1. MoIrPt2 (I4/mmm): r2SCAN density 18.83 g cm⁻³, formation energy with respect to competing phases 153 meV atom⁻¹, cohesive energy 6.21 eV/atom, density of states at the Fermi energy 1.11 per eV per atom
2. B4 Bi2 Zr3 (#187): r2SCAN density 8.12 g cm⁻³, cohesive energy 5.91 eV/atom, density of states at the Fermi energy 0.243 per eV per atom
3. BaSrTh2Sc4Pt2Ge2N2 (P4/nmm): r2SCAN density 7.68 g cm⁻³, formation energy with respect to competing phases 30 meV atom⁻¹, cohesive energy 5.61 eV/atom, density of states at the Fermi energy 0.38 per eV per atom
4. Cu1 F3 Hf15 O45 Sr16 (#1): r2SCAN density 7.44 g cm⁻³, formation energy with respect to competing phases 36 meV atom⁻¹, cohesive energy 6.82 eV/atom
5. Cu3PSe2S2 (P-421m): r2SCAN density 4.91 g cm⁻³, formation energy with respect to competing phases 18 meV atom⁻¹, cohesive energy 3.53 eV/atom
6. B4 Bi2 Hf8 Pb3 Tl3 (#25), NM calculation: r²SCAN+rVV10 density 12.12 g cm⁻³, cohesive energy 5.46 eV/atom, density of states at the Fermi energy 0.346 per eV per atom
7. Ge1 Se2 Si1 Zr2 (#115): PBEsol density 6.68 g cm⁻³, density of states at the Fermi energy 0.14 per eV per atom
8. As1 Ge2 P3 Zn2 (#5): r2SCAN density 4.49 g cm⁻³, formation energy with respect to competing phases 3 meV atom⁻¹, cohesive energy 3.23 eV/atom
9. Be2 Hg1 S5 Zn2 (#5): r²SCAN+rVV10 density 4.67 g cm⁻³, formation energy with respect to competing phases 30 meV atom⁻¹, cohesive energy 3.62 eV/atom
10. Al3 O7 Ta1 (#2): r2SCAN density 5.88 g cm⁻³, formation energy with respect to competing phases 63 meV atom⁻¹, cohesive energy 6.70 eV/atom
11. Hf1 N4 O2 Rb1 Zr4 (#187): r2SCAN density 7.66 g cm⁻³, formation energy with respect to competing phases 109 meV atom⁻¹, cohesive energy 6.70 eV/atom, density of states at the Fermi energy 0.34 per eV per atom
12. Bi1 Sb3 Te3 (#166): r²SCAN+rVV10 density 6.90 g cm⁻³, formation energy with respect to competing phases 6 meV atom⁻¹, cohesive energy 2.77 eV/atom, density of states at the Fermi energy 0.03 per eV per atom
13. Ag2 As2 Si1 (#122): r²SCAN+rVV10 density 6.44 g cm⁻³, formation energy with respect to competing phases 63 meV atom⁻¹, cohesive energy 3.46 eV/atom
14. Ca2 Lu2 O5 (#166): r²SCAN+rVV10 density 7.08 g cm⁻³, formation energy with respect to competing phases 118 meV atom⁻¹, cohesive energy 6.61 eV/atom
15. MnFe2Sn3 (Cmmm): r2SCAN density 7.74 g cm⁻³, formation energy with respect to competing phases 40 meV atom⁻¹, cohesive energy 3.70 eV/atom, density of states at the Fermi energy 0.62 per eV per atom
16. NaTl2Cd(PO4)3 (C2/c): r²SCAN+rVV10 density 5.54 g cm⁻³, formation energy with respect to competing phases -10 meV atom⁻¹, cohesive energy 4.72 eV/atom